{"compound": "third transition state in the aqueous cleavage of the Ge-O bond of Ge(OH)3-OGeH3 (a cluster model of GeO2) by HF with H3O⁺", "system": "3 further explicit waters, etchant at 1 mol/L, its parts already together, associative path; at this point: Ge-O breaks", "method": "B3LYP-D4/C-PCM", "length of the Ge–O bond to the leaving group [Å]": 2.928, "unsigned wavenumber of the imaginary mode [1/cm]": 45}